r2SCAN+rVV10 gives I-42m Zr3GeO8(001) on P43212 ZnP2(001) a W_sep of 0.85 J/m^2, a shortest nearest-neighbor distance across the interface of 2.09 angstrom and an interface dipole of -0.03 eV.

r2SCAN+rVV10 gives a film of vanadium nitride (100) (Fm-3m) on InGaSb2(001) (P-4m2) [zincblende (100)] (remark: this method failed a lab check: work of separation) a W_sep of 0.65 J/m^2.